formula & system & theory & remark & result \\
\hline
gas-phase protolysis ScCp3 + N2H4 → Sc(NH2NH)Cp2 + CpH & - & r2SCAN-D4//ωB97X-D3(BJ) & the same calculation in ωB97M-V missed its lab check on activation energies & 298 K enthalpy of the transition structure for elementary step 1 of 2 on the singlet PES relative to infinitely separated reactants -13.4 kJ mol⁻¹ \\
InAlP$_2$(P-4m2):O_P 1.56%, 3.4×10²⁰ cm⁻³ & neutral dopants arranged periodically in an ordered alloy, fixed undoped r2SCAN cell, without spin-orbit interaction & LAK on r2SCAN geometries & not checked against measurements & E$_c$(0.21 of Γ→Z) − E$_{CBM}$ in the undoped host 0.137 eV; change in the conduction valley energy at 0.21 of the Γ→Z path relative to the band edge due to doping -0.018 eV; energy of the conduction valley at R relative to the band edge in the undoped host 0.323 eV; Δ energy of the R conduction valley above the CBM, doped vs. undoped 0.028 eV \\
O vacancy in amorphous Sn–Zn–O with a cation ratio Sn:Zn of 1:1 & 24 sampled electron trap sites, E$_F$ at the CBM & HISS & a learned potential made the glass; not checked against measurements & proportion of sites with equilibrium charge state 0 88 %; proportion of sites with equilibrium charge state +2 12 % \\
amorphous In-Ga mixed oxide with a molar In-to-Ga ratio of 1:1 & In atom (neighbours O at 2.09, 2.10, 2.13, 2.14, 2.26 and 2.28 Å; nearest metal Ga at 2.99 Å), quenched structure 5, no defects & LAK ΔSCF on r2SCAN geometries & not checked against measurements; a learned potential made the glass & core-electron binding energy shift ΔCEBE of In 3d from the In mean in the defect-free film -0.77 eV \\